Simulation summary

[r²SCAN+U] pyroxmangite (MnSiO₃): elongation of the equilibrium shape = 1.532, flatness of the equilibrium shape = 1.37, share of the equilibrium shape on its main form of face = 31 %, mean surface energy of the equilibrium shape = 0.97 J/m², formation energy of a 5 nm particle = -2.609 eV per atom